{"formula": "monoclinic S3 Se5 W4", "sg": "Cm", "case": "Cm order with 40% unlike pairs", "xc": "r2SCAN+D3(BJ)", "crystal density [g cm⁻³]": 8.683, "⟨dNN⟩ [angstrom]": 2.458, "length of lattice vector a [angstrom]": 26.27, "b [angstrom]": 3.249, "unit cell dimension c [angstrom]": 5.626, "lattice parameter β (conventional cell) [degrees]": 102.4}
{"formula": "tetragonal Au2 Sc1", "sg": "I4/mmm", "xc": "DFT-PBEsol", "crystal density [g cm⁻³]": 13.63, "⟨dNN⟩ [angstrom]": 2.850, "length of lattice vector a [angstrom]": 3.508, "unit cell dimension c [angstrom]": 8.691, "avg. NN distance at the Au site (10 neighbors) [angstrom]": 2.880, "measured": "a = 3.508, c = 8.725 Å (MoSi2 type)"}